Relaxed structures from a DFT study of the gas-phase protolysis In(CH3)3 + CH3SH → In(CH3S)(CH3)2 + CH4

They can include metastable forms and fragments. Learned potentials proposed many of the starting structures.

A free molecule (3 C, 9 H, 1 In and 1 S atoms, singlet), relaxed in ωB97X-D3(BJ):
14
pbc="F F F"
In -0.49 -0.107 0.514
C -0.507 -1.202 -1.325
H -0.568 -0.504 -2.175
H 0.43 -1.771 -1.428
H -1.352 -1.903 -1.382
C -1.761 -0.227 2.226
H -1.321 -0.917 2.963
H -1.856 0.761 2.701
H -2.762 -0.598 1.963
C 2.09 1.268 -0.933
H 2.469 0.244 -1.054
H 2.944 1.959 -0.97
H 1.419 1.504 -1.77
S 1.264 1.492 0.671

The reactants' complex (4 C, 13 H, 1 In and 1 S atoms, singlet), relaxed in ωB97X-D3(BJ):
19
pbc="F F F"
In -0.768 -0.369 0.262
C -0.061 -1.976 -1.008
H 0.769 -2.522 -0.532
H 0.28 -1.609 -1.989
H -0.867 -2.705 -1.19
C -1.412 -0.79 2.28
H -0.763 -1.54 2.759
H -1.409 0.118 2.903
H -2.439 -1.189 2.281
C -1.394 1.486 -0.674
H -2.493 1.518 -0.752
H -0.99 1.605 -1.692
H -1.088 2.361 -0.076
C 2.273 0.807 -0.881
H 2.465 -0.183 -1.314
H 1.454 1.284 -1.434
H 3.187 1.413 -0.934
S 1.796 0.515 0.836
H 1.462 1.776 1.154
